Calculated properties

MACE-MPA-0 (machine-learned potential) run on rhombohedral Ti2Mo2C3 (space group R3m) (remark: without LO-TO splitting) finished: highest-frequency Γ mode without LO–TO splitting = 588 cm-1
PET-OMat-S (machine-learned potential) run on cubic WRh7 (space group Fm-3m) (remark: without LO-TO splitting) finished: highest-frequency Γ mode without LO–TO splitting = 236 cm-1
MACE-MPA-0+D3(BJ) (machine-learned potential) run on rhombohedral LiFeO3 (space group R-3) (remark: without LO-TO splitting) finished: highest-frequency Γ mode without LO–TO splitting = 469 cm-1
GGA-PBEsol run on hexagonal BaPdP (space group P63/mmc) (remark: without LO-TO splitting) finished: highest-frequency Γ mode without LO–TO splitting = 284 cm-1